Crystal; System; Theory; Result
gaseous BaO; name: barium monoxide; ωB97X-D3(BJ); Ba-O internuclear distance 1.920 Å
gaseous Ba(dmamp)2; dmamp: 1-dimethylamino-2-methyl-2-propoxo; PBE0-D3(BJ); "R(Ba-O), central atom-ligand 2.335 Å; R(Ba-N), central atom-ligand 2.867 Å; intrinsic atomic orbital (IAO) charge of the central Ba atom 1.88 e; Q_Bader of the central Ba 1.55 e"